Computed values

Within r2SCAN meta-GGA, the (11-1) surface of Ag2CO3 (P21/m) (ending in Ag over 2 O) is found to have a computed E_g(surface) of 0.81 eV.
O vacancy in Hf3SnO8 (P2) (site 2e at 0.23 0.92 0.33) was studied in HSE06 hybrid DFT (remark: further charges may be stable), where its (2+/0) level relative to the valence band maximum equals 2.84 eV and its (2+/0) level's depth below the conduction band minimum equals 2.67 eV.
The (010) surface of PdSn4 (Ccce) (ending in 2 Sn over Pd) was studied in r2SCAN meta-GGA, where its outward relaxation of surface Sn atoms relative to the slab center equals -0.10 angstrom.
The (10-11) surface of LaNi2Si (No. 166) (outermost layer Ni, subsurface La and, on the other side, outermost layer Si, subsurface Ni) was studied in r2SCAN meta-GGA, where its surface energy γ̄ (mean of top and bottom surfaces) equals 1.67 J m-2 and its mean tensile surface stress τ (in-plane average) equals 0.7 N/m.
The (001) surface of MoP (No. 109) (outermost layer Mo, subsurface P) was studied in r2SCAN meta-GGA, where its vacuum work function equals 4.3 eV.
Within r2SCAN meta-GGA, the (103) surface of SrHfPt (P4/nmm) (ending in Sr over Pt (out of HfPt), Hf (out of HfPt) and Sr) is found to have a vacuum work function of 2.7 eV.
Within r²SCAN+rVV10, a substitutionally disordered alloy of HgTeS (S fraction 0.371) (No. 216) is found to have a mixing enthalpy of 17.9 meV atom⁻¹, an alloy interaction parameter of 0.153 eV per shared site, a theoretical density of 7.85 g cm⁻³ and a volume expansion relative to Vegard's rule of -0.5 %.
The (110) surface of CdZnO2 (No. 33) (outermost layer Cd, subsurface O, from the bulk band edges) was studied in HSE06 hybrid DFT, where its E_vac − E_VBM equals 6.6 eV.
Within r²SCAN with HSE06 band edges, Cu on Be's site in BeSeO3·H2O (P212121) is found to have a (+/0) level relative to the valence band maximum of 1.03 eV, a (+/0) level's depth below the conduction band minimum of 5.55 eV, a (0/−) level relative to the valence band maximum of 3.52 eV, a (0/−) level's depth below the conduction band minimum of 3.06 eV, a (−/2−) level relative to the valence band maximum of 4.94 eV and a (−/2−) level's depth below the conduction band minimum of 1.64 eV.
Within HSE06 hybrid DFT, the (01-12) surface of AgBiS2 (R-3m) (ending in half a plane of S over AgBi, from the bulk band edges) is found to have an E_vac − E_CBM of 4.5 eV.
O vacancy in Mg2OSe (Pmmn) was studied in HSE06 hybrid DFT (remark: further charges may be stable), where its (2+/+) level relative to the valence band maximum equals 1.13 eV, its (2+/+) level's depth below the conduction band minimum equals 2.44 eV, its (+/0) level relative to the valence band maximum equals 1.72 eV and its (+/0) level's depth below the conduction band minimum equals 1.85 eV.
O vacancy in SbO2F (Cc) (site 4a at 0.07 0.08 0.75, in equilibrium with the phases into which the crystal would decompose) was studied in r²SCAN with HSE06 band edges (remark: further charges may be stable), where its defect formation energy ΔH_D,q (q = +2, E_F = E_V) equals -1.75 eV, its defect formation energy ΔH_D,q (q = +1, E_F = E_V) equals 0.58 eV, its defect formation energy ΔH_D,q (q = 0, E_F = E_V) equals 2.43 eV, its defect formation energy ΔH_D,q (q = -1, E_F = E_V) equals 5.85 eV and its defect formation energy ΔH_D,q (q = -2, E_F = E_V) equals 9.57 eV.
Al vacancy in InAl3Sb4 (P-43m) (in the growth that favours it most) was studied in r²SCAN+rVV10 with HSE06 band edges (remark: further charges may be stable), where its defect formation energy ΔH_D,q (q = +3, E_F = E_V) equals 2.50 eV, its defect formation energy ΔH_D,q (q = +2, E_F = E_V) equals 2.61 eV, its defect formation energy ΔH_D,q (q = +1, E_F = E_V) equals 2.30 eV, its defect formation energy ΔH_D,q (q = 0, E_F = E_V) equals 2.83 eV, its defect formation energy ΔH_D,q (q = -1, E_F = E_V) equals 2.85 eV and its defect formation energy ΔH_D,q (q = -2, E_F = E_V) equals 3.55 eV.
The (100) surface of L10 PtZn (outermost layer a half-occupied layer of Pt, subsurface Zn) was studied in r2SCAN meta-GGA, where its vacuum work function equals 4.3 eV.
Cl_{i} diffusion in AlAs (zinc-blende, singly positive) was studied in r2SCAN meta-GGA (remark: not checked against measurements), where its migration energy for three-dimensional diffusion equals 1.29 eV.
Si at the B position (SiB) in Al3BC3 (No. 185) (4b site (1/3, 2/3, 0.26)) was studied in r²SCAN with HSE06 band edges (remark: further charges may be stable), where its number of singly occupied orbitals in the +1 charge state equals 0.00, its number of singly occupied orbitals in the -1 charge state equals 0.00, its number of singly occupied orbitals in the -2 charge state equals 1 and its number of singly occupied orbitals in the -3 charge state equals 0.00.
Within r²SCAN+rVV10, the (001) surface of GeIrS3 (No. 11) (outermost layer S, subsurface S and Ge) is found to have a cleavage energy of 22.0 meV Å⁻² and an average surface stress (f_xx + f_yy)/2 (positive in tension) of 0.1 N/m.
A substitutionally disordered alloy of Co2Mn0.25Zr0.75Sn (No. 225) was studied in r2SCAN meta-GGA, where its mean Co–Mn NN distance equals 2.64 angstrom and its mean Co–Zr NN distance equals 2.70 angstrom.
The (11-20) surface of 15R-ZnS (outermost layer ZnS, subsurface ZnS) was studied in r2SCAN meta-GGA, where its outward relaxation of surface S atoms relative to the slab center equals 0.12 angstrom and its outward relaxation of surface Zn atoms relative to the slab center equals -0.43 angstrom.
P at the Se position (PSe) in BaSe3 (No. 113) (Wyckoff 2c, x = 0, y = 0.5, z = 0.17) was studied in HSE06 hybrid DFT, where its (+/0) level relative to the valence band maximum equals 0.17 eV, its (+/0) level's depth below the conduction band minimum equals 1.75 eV, its (0/−) level relative to the valence band maximum equals 0.92 eV and its (0/−) level's depth below the conduction band minimum equals 0.99 eV.
The (110) surface of Al10Ge2O19 (No. 36) (outermost layer AlO2, subsurface AlO, AlO2 and AlO2) was studied in r2SCAN meta-GGA, where its surface formation energy equals 1.5 J m-2.
Within HSE06 hybrid DFT, the (010) surface of LaSi3N5 (No. 19) (outermost layer N, subsurface Si, from the bulk band edges) is found to have an E_vac − E_CBM of 1.2 eV.
Within HSE06 hybrid DFT, Ca on Al's site next to Sc on Al's site in wurtzite AlN (P63mc) (remark: shallow levels aren't counted) is found to have a most positive stable charge state of 1 e and a most negative thermodynamically stable charge state of -1 e.
Within r²SCAN with HSE06 band edges, F at the Se position (FSe) in AgZn2GaSe4 (No. 121) (in the growth regime where the defect forms most readily) is found to have a formation energy for E_F in the middle of the band gap of 1.44 eV.
Within HSE06 hybrid DFT, the F–Ti complex (FO–TiHf) in HfO2 (No. 29) is found to have a (2+/+) level relative to the valence band maximum of 0.50 eV, a (2+/+) level's depth below the conduction band minimum of 5.58 eV, a (+/0) level relative to the valence band maximum of 3.36 eV, a (+/0) level's depth below the conduction band minimum of 2.72 eV, a (0/−) level relative to the valence band maximum of 4.89 eV and a (0/−) level's depth below the conduction band minimum of 1.19 eV.
Within r2SCAN meta-GGA, dilute N at the C position (NC) in α-Ti3AlC2 (remark: with a chemical potential of -1.88 eV for the replaced atom) is found to have a ΔH_sol (elemental solute reference) of -4.07 eV.
Within r2SCAN meta-GGA, the (10-11) surface of Ti2ZnC (No. 194) (outermost layer Zn, subsurface Ti and C) is found to have a vacuum work function of 3.5 eV.
Within HSE06 hybrid DFT, vanadium at the Li position in Na3As-type Li3P (crystallographic site 4f, x/a = 1/3, y/b = 2/3, z/c = 0.58) is found to have a (2+/+) level relative to the valence band maximum of 0.16 eV, a (2+/+) level's depth below the conduction band minimum of 1.14 eV, a (+/0) level relative to the valence band maximum of 1.27 eV and a (+/0) level's depth below the conduction band minimum of 0.04 eV.
Co at the Zn position (CoZn) in Ag2ZnSiTe4 (No. 82) (in the growth regime where the defect forms most readily) was studied in r²SCAN+rVV10 with HSE06 band edges, where its formation energy for E_F in the middle of the band gap equals 0.67 eV.
The (100) surface of GdV2Al20 (Fd-3m) (ending in 4 Al over Al and, on the other side, ending in 2 Al over GdAl4) was studied in r2SCAN meta-GGA, where its surface energy γ̄ (mean of top and bottom surfaces) equals 1.20 J m-2 and its mean tensile surface stress τ (in-plane average) equals 2.6 N/m.
The (100) surface of CsRb2SiF7 (No. 127) (outermost layer Rb, subsurface F, from the bulk band edges) was studied in HSE06 hybrid DFT, where its E_vac − E_VBM equals 7.0 eV.
F on S's site in YSbS3 (P21/m) (site 2e at 0.81 0.25 0.97, in the growth that favours it most) was studied in r²SCAN+rVV10 with HSE06 band edges, where its defect formation energy ΔH_D,q (q = +1, E_F = E_V) equals 0.15 eV and its defect formation energy ΔH_D,q (q = -1, E_F = E_V) equals 2.21 eV.